With r2SCAN+rVV10, we obtain for a (130) slab of orthorhombic SnO (Pmn2_1) (top layer O (out of SnO), then Sn (out of SnO) and SnO, from the bulk band edges) a valence band maximum below the vacuum level of 5.14 eV. Experimentally, SnO (P4/nmm) has an ionisation energy of 4.65 eV (film, p-type, measured in air, photoelectron spectroscopy in air).
With r2SCAN, we obtain for a (110) slab of cubic ordered ZnSe0.875S0.125 (F-43m) (top layer Zn4Se3S, then Zn4Se4, from the bulk band edges) a valence band maximum below the vacuum level of 5.95 eV.